Compound & Symmetry & Case & Functional & 50% quantile of the κ_L-weighted phonon frequency distribution [1/cm] & 90% quantile of the κ_L-weighted phonon frequency distribution [1/cm] \\
\hline
Ca₃HfZr₂N₆ & C2/m & for T = 600 K & r2SCAN & 96 & 334 \\
Ba₂Yb(BO₃)₂Cl & P2₁/m & for T = 300 K & r2SCAN & 44 & 141 \\
CaO & P6₃/mmc & for T = 600 K & r2SCAN & 147 & 270 \\
orthorhombic PdSn & - & for T = 300 K & r2SCAN & 48 & 116 \\